{"compound": "a bilayer of PtSSe (Se-Pt-S from the bottom) on SnS2 in AbC BcA stacking", "system": "sites lettered from the bottom, anions in capitals, strained to a common lattice", "method": "rev-vdW-DF2", "remark": "not checked against measurements", "potential step (top vacuum minus bottom vacuum) [mV]": -650.3, "rigid-layer shear mode frequency [cm-1]": 18.8, "rigid-layer breathing mode frequency [cm-1]": 31.3}
{"compound": "diamond-cubic germanium", "space_group": "Fd-3m, cubic", "system": "Li_Ge center", "method": "r²SCAN", "remark": "this charge state isn't settled", "shortest Li–Ge separation, defect charge -1 [angstrom]": 2.33, "magnitude of the Li displacement from its lattice site for defect charge -1 [angstrom]": 0.34}
{"compound": "the gas-phase ligand exchange MoBr4 + SiH2Cl2 → MoHBr3 + SiHBrCl2", "method": "PBE0-D3(BJ)//ωB97X-D3(BJ)", "remark": "not checked against measurements; part of the path wasn't followed, so the barrier may be higher", "enthalpy of the triplet-path transition state relative to the isolated reactants at 298 K [kJ/mol]": 76.1}
{"compound": "attack of aqueous F⁻ on the oxide of SiGe (modeled by the Ge(OH)3-OSiH3 cluster) with rupture of the Ge–O bond", "system": "plus 6 explicit H2O, etchant conc. 1 M, proceeding associatively", "method": "ωB97M-V/C-PCM//B3LYP-D4", "remark": "this method missed its lab check", "relative Gibbs energy of the pre-reactive complex (25 °C, separated reactants as zero) [kJ/mol]": 1.6, "first transition-state free energy referenced to the reactants at infinite separation (germanium–fluorine bond formation, 25 °C) [kJ/mol]": 20.3, "Gibbs energy of the addition intermediate at 25 °C measured from the isolated reactants [kJ/mol]": -10.1, "relative free energy of TS2 at 25 °C (Ge-O cleavage, separated reactants taken as zero) [kJ/mol]": 45.8, "Gibbs free energy change from the separated reactants to the product complex at 25 °C [kJ/mol]": 6.5}
{"compound": "bulk GaSb (F-43m) in which 3.12% of the gallium sites are occupied by germanium (impurity density 5.5×10²⁰ cm⁻³)", "system": "periodically repeated neutral impurity, at the pure host's r2SCAN+rVV10 lattice constants, SOC not included", "method": "TASK on r2SCAN geometries", "remark": "the same calculation in HSE06 missed its lab check", "calculated ΔEg (undoped host, same electron density, jellium background) [eV]": -0.003}
{"compound": "α-cristobalite SiO2(101) with 4.9 single Si-OH groups per nm²", "system": "reaction O-H* + Co(acac)2 → O-Co(acac)* + Hacac (first ligand exchange), 1.63 nm² supercell", "method": "r2SCAN+rVV10", "remark": "not checked against measurements; a structure isn't fully relaxed", "binding energy before reaction (negative if bound) [eV]": -1.34, "energy change on going from the separated reactants to the separated products [eV]": 0.25, "reaction energy ΔE, separated reactants → separated products, at the most favorable site found [eV]": -0.05, "pre-desorption reaction energy, from separated reactants to adsorbed products [eV]": -0.92}
{"compound": "bare Ru(0001)", "system": "surface Ru atom (bonded to 9 Ru, and to Zn of the adsorbate; 0.1 Å above the adsorbate-free surface's top heavy atom; one of 2 alike) beside intact adsorbed ZnMe2, coverage 0.99 per nm²", "method": "r2SCAN+rVV10", "remark": "at best metastable, as a reacted form is lower", "length of the shortest ruthenium–ruthenium bond [angstrom]": 2.60, "longest Ru–Ru bond [angstrom]": 2.84, "bond length between surface Ru and adsorbate Zn [angstrom]": 2.51}
{"compound": "thermal ALD of Ni2Al3 on Al-terminated Ni2Al3(10-11) from NiCp2, then AlH3(N(CH3)3)", "system": "doses: 10 Pa for 2 s then 100 Pa for 10 s, with 5 s purges", "method": "a mean-field microkinetic model on rev-vdW-DF2 (worse than guessing on published processes)", "remark": "this model missed its lab check; the model has no sink for the precursor's carbon, so any that stays limits growth; some by-products' volatility is assumed; the cycles deposit an excess of the co-reactant's metal; the co-reactant alone keeps depositing its own metal", "net Al loading per cycle at T = 300 °C [atoms/nm²]": 1.2e+07, "net Ni loading per cycle at T = 300 °C [atoms/nm²]": 0.12}
{"compound": "gaseous pyrazine", "method": "binary-encounter-Bethe (BEB) theory on G0W0 levels//ωB97X-D3(BJ)", "remark": "this method missed its lab check", "maximum total electron-impact ionization cross section [Å²]": 12.3}
{"compound": "wurtzite gallium nitride", "space_group": "P6_3mc, hexagonal", "system": "(As_N–Zn_Ga) defect complex, charge-state-specific ground-state geometry", "method": "HSE06", "remark": "the spin is unsure; not checked against measurements", "defect level E(+1/0) − Ev, hydrostatic strain with ΔV/V₀ = -1.5% [eV]": 0.483, "defect level E(+1/0) − Ev, hydrostatic strain with ΔV/V₀ = +1.5% [eV]": 0.459, "thermodynamic transition level ε(+1/0) relative to the valence band maximum under -2% biaxial strain in the (001) plane [eV]": 0.524, "ε(+1/0) − E_VBM for the lowest-energy orientation under [100] uniaxial stress at -1% strain [eV]": 0.466, "ε(+1/0) − E_VBM for the lowest-energy orientation under [100] uniaxial stress at +1% strain [eV]": 0.463}
{"compound": "single Ta-for-W substitution in a freestanding 2H-WS2 monolayer strained in plane to εxx = εyy = +2%", "method": "dielectric-dependent range-separated hybrid r2SCAN", "remark": "a charge is only barely stable", "thermodynamically stable charge state with the Fermi level at mid-gap [e]": -1, "q_max (stable charge states) [e]": 1, "lower limit of the stable charge-state range [e]": -1}
{"compound": "Si(100)-(2×1):F with one F per dimer atom", "system": "etch step (*O)(*Si)(*SiF)SiF + F2(g) → (*O)(*Si)SiF2 + *SiF2 (F2 breaking the Si-Si dimer bond; O inserted in one of its back bonds), cell area 1.18 nm²", "method": "HSE06-D3(BJ)//r2SCAN+rVV10", "remark": "its k-points omit Γ, so the gap may be too wide", "calculated HOMO–LUMO gap of the thin slab before the step, including surface states [eV]": 2.10, "HOMO level of the slab before the etch step (E_vac = 0) [eV]": -7.21, "slab LUMO energy vs. vacuum before the reaction step [eV]": -5.11, "calculated HOMO–LUMO gap of the thin slab after the step (including surface states, any gaseous product removed) [eV]": 2.09, "E_HOMO of the reacted slab (E_vac = 0, any gas product removed) [eV]": -7.24, "vacuum-referenced energy of the slab's lowest unoccupied state after reaction and desorption of any volatile product [eV]": -5.15}
{"compound": "Re_5 cluster on a 1T-HfS2 monolayer", "system": "energetically preferred flat adsorption geometry", "method": "r2SCAN+rVV10", "remark": "the flat form isn't level", "shortest intracluster Re–Re distance [angstrom]": 2.28, "shortest bond length to surface S [angstrom]": 2.18, "cluster charge by Bader (QTAIM) partitioning [e]": 1.08, "μ_spin(cluster), Hirshfeld [Bohr magnetons]": 2.1, "E_adh, frozen free-cluster reference (positive = bound) [eV]": 10.33}
{"compound": "gaseous FeI2(CO)4", "system": "name: tetracarbonyldiiodoiron", "method": "G0W0@ωB97X-D3(BJ)//ωB97X-D3(BJ)", "remark": "not checked against measurements", "binding energy of occupied level 7 counted down from the HOMO, degenerate levels counted once [eV]": 16.1, "binding energy of occupied level 8 counted down from the HOMO, degenerate levels counted once [eV]": 17.2, "binding energy of occupied level 9 counted down from the HOMO, degenerate levels counted once [eV]": 17.6, "binding energy of occupied level 10 counted down from the HOMO, degenerate levels counted once [eV]": 18.0, "binding energy of occupied level 11 counted down from the HOMO, degenerate levels counted once [eV]": 20.0, "binding energy of occupied level 12 counted down from the HOMO, degenerate levels counted once [eV]": 20.1}
{"compound": "rearranged fluorinated hex-La2O3(0001) with F, F-substituted at 1.7 O per nm² (2 F per O)", "system": "1.20 nm² supercell", "method": "HSE06//r2SCAN+rVV10", "E_HOMO of the slab's top half (vs. vacuum level) [eV]": -7.30, "E_LUMO − E_vac for the upper half of the slab [eV]": -1.00}
{"compound": "initially bare Ir(111), after adsorbing 11.8 H per nm²", "system": "reaction 1/2 H2(g) → H(surface), 0.76 nm² cell", "method": "rev-vdW-DF2//r2SCAN+rVV10", "remark": "r2SCAN+rVV10 missed its lab check", "ΔEr averaged over coverage from 0 to this value [eV]": -0.46, "mean reaction energy between 7.9 nm⁻² and this coverage [eV]": -0.48}
{"compound": "amorphous Al2O3 with 7.2 F per nm²", "system": "ligand transfer F* + NbCl5 → Cl* + NbFCl4, which hands Cl to a top Al atom (originally bonded to 2 O and 2 F), 1.11 nm² cell", "method": "r2SCAN+rVV10", "remark": "one patch of a glass that a learned potential made; the surface is metastable, as it has a lower form", "length of the newly formed Cl-Al bond in the product [angstrom]": 2.08}
{"compound": "amorphous In-Ga-O with In:Ga = 1:5", "system": "Ga atom (bonded to 5 O; to 4 O without the defect; 2.62 Å from the defect) at interstitial H (charge -1; as a hydroxyl; nearest metals Ga at 2.6 Å, Ga at 2.6 Å, Ga at 2.7 Å, Ga at 2.8 Å and Ga at 3.0 Å)", "method": "LAK on r2SCAN geometries", "remark": "such values missed their lab check; a learned potential made the glass; metals trap two of the electrons, and in HSE06 such forms are almost never as stable as charge +1; includes a lasting rearrangement of the glass", "nuclear quadrupole coupling constant C_Q of ⁷¹Ga [MHz]": 15.7}
{"compound": "reactant complex of the gas-phase abstraction Ti(N(CH3)2)2Cl2 + O → Ti(CH3NCH2)(N(CH3)2)Cl2 + OH", "system": "on the triplet surface", "method": "PBE0-D3(BJ)//ωB97X-D3(BJ)", "remark": "not checked against measurements", "enthalpy relative to the separated reactants at 298 K [kJ/mol]": -303.1}
{"compound": "one hydrogen atom introduced into the amorphous Ta50Si20N30 structure", "system": "mean across supercells, equilibrium occupancy θ = 0.5 at the most stable site, ideal H2 gas", "method": "RPBE on rescaled r2SCAN geometries", "remark": "not checked against measurements; a learned potential made the glass", "log₁₀(P_gas/1 bar) at T = 25 °C": 7.3, "log₁₀(P_gas/1 bar) at T = 100 °C": 7.2, "log₁₀(P_gas/1 bar) at T = 400 °C": 7.2}
{"compound": "aqueous conversion of [La(C3H2O4)2(H2O)7]⁻ (tricapped trigonal prismatic, singlet, ligand bound by 2 carboxyl O) to [La(C3H2O4)2(H2O)6]⁻ (tricapped trigonal prismatic, singlet, ligand bound by 3 carboxyl O)", "system": "balanced by liquid water; ligand, in any protonation state: malonate", "method": "r2SCAN-D4/SMD//B3LYP-D4 with no outer waters", "remark": "not checked against measurements", "standard Gibbs energy change (ΔG°, 25 °C) [kJ/mol]": 2.0}
{"compound": "titanium carbide", "space_group": "Fm-3m, cubic", "system": "La_Ti center", "method": "r²SCAN", "Bader charge on La [e]": 1.43, "magnetic moment on the La atom [Bohr magnetons]": 0, "trace of the relaxation volume tensor [Å³]": 18.0, "minimum La-C distance [angstrom]": 2.34}
{"compound": "monoclinic gallium oxide", "system": "Br_O center, 3-fold Ga-coordinated O site, mean distance 1.91 Å, total magnetic moment 1 μB for q = +2 and 0 μB for q = +1", "method": "HISS", "remark": "one charge is never the lowest (negative U); the host also self-traps holes; such values missed their lab check", "vertical hole photoionization energy of the defect in charge state +2 [eV]": 2.26}
{"compound": "diamond (carbon)", "system": "(Al_C–C_i) defect complex, charge 0, spin 1/2, about C1 symmetry, nucleus: C with 4 C at 1.49 to 1.55 Å, 2.24 Å from the atom with the most spin", "method": "HSE06", "A(¹³C) principal value (smallest in magnitude) [MHz]": 29.7, "intermediate-magnitude principal value of the ¹³C hyperfine tensor [MHz]": 30.3, "¹³C hyperfine tensor eigenvalue with the largest absolute value [MHz]": 41.8, "core spin-polarisation contribution to the ¹³C Fermi contact term [MHz]": -3.08}
{"compound": "the first intermediate in the aqueous oxidation of the In-As bond of In(OH)2(H2O)-AsH2 (a cluster model of InAs) by Cl2", "system": "3 further explicit waters, etchant at 1 mol/L, multistep oxidation; at this point: with the bond whole and a new group other than water on the metal after the oxidant has split", "method": "ωB97M-V/SMD//B3LYP-D4", "Wiberg index of the scissile In–As bond to the leaving group": 0.28, "net atomic charge of the indium centre from intrinsic atomic orbitals [e]": 1.37, "intrinsic atomic orbital (IAO) charge of the departing arsenic [e]": 0.52, "Wiberg bond index of the newly formed In–Cl bond": 0.62}
{"compound": "La5Cu4As4O4Cl2", "space_group": "I4/mmm, tetragonal", "system": "DFT-r2SCAN optimised crystal structure", "method": "HSE06 + Boltzmann transport with a constant mean free path", "remark": "not checked against measurements", "orbital contribution to the transverse MR ratio (3-axis avg., B·λ = 100 T·nm) [%]": 6.2, "orbital contribution to the transverse MR ratio (3-axis avg., B·λ = 1000 T·nm) [%]": 180, "orbital LMR at B × MFP = 100 T nm (mean of three axes) [%]": 8.5, "orbital LMR at B × MFP = 1000 T nm (mean of three axes) [%]": 33}
{"compound": "amorphous In-Ga-Zn-O (In:Ga:Zn = 1:3:2)", "system": "Ga atom (neighbours O at 1.80, 1.81, 1.85 and 1.91 Å; nearest metal Ga at 2.85 Å; 2.44 Å from the defect) at interstitial H (charge +1; as a hydroxyl; nearest metals Ga at 2.4 Å, Ga at 2.5 Å, Ga at 2.5 Å, Zn at 2.6 Å and In at 3.1 Å)", "method": "r2SCAN ΔSCF", "remark": "not checked against measurements; a learned potential made the glass; without the cell's charged background, about 0.2 eV higher per unit of positive charge", "core-electron binding energy shift ΔCEBE of Ga 2p from the Ga mean in the defect-free film [eV]": 0.33}
{"compound": "amorphous In-Ga-O with In:Ga = 1:2", "system": "In atom (with a share of the trapped electrons; neighbours O at 2.18, 2.20, 2.35 and 2.49 Å; nearest metal In at 2.78 Å; 4.08 Å from the defect) at interstitial H (charge -1; as a hydroxyl; nearest metals Ga at 2.3 Å, Ga at 2.5 Å, Ga at 2.5 Å, Ga at 2.6 Å and In at 3.0 Å)", "method": "LAK ΔSCF on r2SCAN geometries", "remark": "not checked against measurements; a learned potential made the glass; metals trap two of the electrons, and in HSE06 such forms are almost never as stable as charge +1; includes a lasting rearrangement of the glass; without the cell's charged background, about 0.2 eV higher per unit of positive charge", "core-electron binding energy shift ΔCEBE of In 3d from the In mean in the defect-free film [eV]": -0.50}
{"compound": "magnesium oxide", "space_group": "Fm-3m, cubic", "system": "Fe_Mg center, μ_tot(q = +1) = 5 μB, μ_tot(q = 0) = 4 μB", "method": "r²SCAN", "remark": "such values missed their lab check", "relaxation energy in charge state +1, from the equilibrium geometry of charge state 0 [eV]": 1.12, "Huang-Rhys parameter for charge state +1, from the relaxed geometry of charge state 0": 14, "effective vibrational energy ħΩ of the charge +1 state along the +1/0 configuration coordinate [meV]": 73, "relaxation energy in charge state 0, from the equilibrium geometry of charge state +1 [eV]": 1.15, "Huang-Rhys parameter for charge state 0, from the relaxed geometry of charge state +1": 15, "effective vibrational energy ħΩ of the charge 0 state along the +1/0 configuration coordinate [meV]": 73}
{"compound": "gas-phase protolysis Co(tmeda)Cl2 + CH3CH(CH3)OH → Co(CH3CH(CH3)O)(tmeda)Cl + HCl", "system": "tmeda: tetramethylethylenediamine", "method": "PBE0-D3(BJ)//ωB97X-D3(BJ)", "remark": "the same calculation in ωB97M-V missed its lab check on transition metals' reaction enthalpies", "enthalpy of reaction at 298 K [kJ/mol]": 92.2}
{"compound": "the aqueous cleavage of the Zr-N bond of ZrF3-NH2 (a cluster model of the oxidised surface of a nitride of Zr) by HF2⁻", "system": "3 further explicit waters, etchant at 1 mol/L, a path on which the metal first binds the new group", "method": "ωB97M-V/SMD//B3LYP-D4", "remark": "this method missed its lab check; the change with temperature is unreliable; the metal has fewer neighbors than in many solids, so may react far more easily than its film; the metal may hold too few waters; ωB97M-V's barriers on metals are below measured ones", "Gibbs free energy of activation ΔG‡ at 80 °C for the greatest climb from the reactants or any previously reached minimum [kJ/mol]": 43.7, "log10 of the pseudo-first-order Eyring rate constant per bond in s⁻¹ at 80 °C and 1 mol/L etchant": 6.4}
{"compound": "aqueous cleavage of the Si-O bond of Si(NH2)(OH)2-OSiH3 (a cluster model of silicon oxynitride) by HO2⁻ (keeping its O-O bond)", "system": "3 extra explicit H2O, [etchant] = 1 M, associative alternative to the lowest pathway found", "method": "ωB97M-V/SMD//B3LYP-D4", "remark": "this method missed its lab check", "Gibbs free energy of activation ΔG‡ at 25 °C for the greatest climb from the reactants or any previously reached minimum [kJ/mol]": 52.0}